[DFT (r2SCAN)] NbC (columbium carbide) (space group Fm3̄m), Clᵢ defect, most stable site, Cl takes a site of C and pushes that atom out, Cl next to 6 Nb and 6 C, host C displaced off the lattice sites: Cl vibrational energy ħω (lowest of three modes, frozen host lattice) = 37 meV, second-lowest of the three local vibrational mode energies of Cl (host atoms fixed) = 38 meV, ħω_max of the three Cl modes (fixed host) = 41 meV
[DFT (r2SCAN)] Nb₄N₃ (space group I4/mmm), Clᵢ defect, most stable site, Cl next to 6 Nb and 12 N: Cl vibrational energy ħω (lowest of three modes, frozen host lattice) = 35 meV, second-lowest of the three local vibrational mode energies of Cl (host atoms fixed) = 35 meV, ħω_max of the three Cl modes (fixed host) = 40 meV